monoclinic K2BeSi4O10 (space group P21/c); r2SCAN (remark: with a line 82% as strong at 926 cm⁻¹); frequency of the strongest IR mode between 770 and 1250 cm⁻¹ 972 cm^-1
Li2Si2O5 (space group Ccc2); r2SCAN (remark: with a line 95% as strong at 1016 cm⁻¹); frequency of the strongest IR mode between 770 and 1250 cm⁻¹ 934 cm^-1
γ-trisilicon tetranitride; r2SCAN; frequency of the strongest IR mode between 770 and 1250 cm⁻¹ 812 cm^-1; intensity of the strongest IR band in the 770–1250 cm⁻¹ region relative to the total IR intensity at all frequencies 26 %; maximum IR mode intensity (770–1250 cm⁻¹) 2754 km/mol per formula unit; volume-normalised total infrared band strength in the range 770–1250 cm⁻¹ 47.70 km/mol per Å³
triclinic Li3B7O12 (space group P-1); r2SCAN; frequency of the strongest IR mode between 770 and 1250 cm⁻¹ 909 cm^-1; intensity of the strongest IR band in the 770–1250 cm⁻¹ region relative to the total IR intensity at all frequencies 10 %; maximum IR mode intensity (770–1250 cm⁻¹) 1897 km/mol per formula unit; volume-normalised total infrared band strength in the range 770–1250 cm⁻¹ 44.06 km/mol per Å³
orthorhombic Li2Si3B2O10 (space group Fdd2); r2SCAN; frequency of the strongest IR mode between 770 and 1250 cm⁻¹ 950 cm^-1; intensity of the strongest IR band in the 770–1250 cm⁻¹ region relative to the total IR intensity at all frequencies 23 %; maximum IR mode intensity (770–1250 cm⁻¹) 3193 km/mol per formula unit; volume-normalised total infrared band strength in the range 770–1250 cm⁻¹ 62.13 km/mol per Å³
CsScW2O8 (space group P-3m1); r2SCAN; frequency of the strongest IR mode between 770 and 1250 cm⁻¹ 808 cm^-1; intensity of the strongest IR band in the 770–1250 cm⁻¹ region relative to the total IR intensity at all frequencies 59 %; maximum IR mode intensity (770–1250 cm⁻¹) 5899 km/mol per formula unit; volume-normalised total infrared band strength in the range 770–1250 cm⁻¹ 31.45 km/mol per Å³
Al2TeO6 (space group P42/mnm); r²SCAN+rVV10; frequency of the strongest IR mode between 770 and 1250 cm⁻¹ 791 cm^-1; intensity of the strongest IR band in the 770–1250 cm⁻¹ region relative to the total IR intensity at all frequencies 1 %; maximum IR mode intensity (770–1250 cm⁻¹) 44 km/mol per formula unit; volume-normalised total infrared band strength in the range 770–1250 cm⁻¹ 0.51 km/mol per Å³
orthorhombic YSiB3O8 (space group P212121), window: 770 1250; LDA (remark: with a line 99% as strong at 966 cm⁻¹); frequency of the strongest IR mode between 770 and 1250 cm⁻¹ 793 cm^-1
LiScP2O7 (space group C2); r2SCAN; frequency of the strongest IR mode between 770 and 1250 cm⁻¹ 1073 cm^-1; intensity of the strongest IR band in the 770–1250 cm⁻¹ region relative to the total IR intensity at all frequencies 21 %; maximum IR mode intensity (770–1250 cm⁻¹) 2109 km/mol per formula unit; volume-normalised total infrared band strength in the range 770–1250 cm⁻¹ 49.84 km/mol per Å³